DFT results

1. MgScCu2, (10-10) film, about 11 Å thick (on the ordered crystal's own axes): HSE06 calculated Eg 0.00 eV
2. Ca3InO (space group P63/mmc, No. 194), (11-20) slab, 13.7 Å film: PBEsol calculated Eg 0.00 eV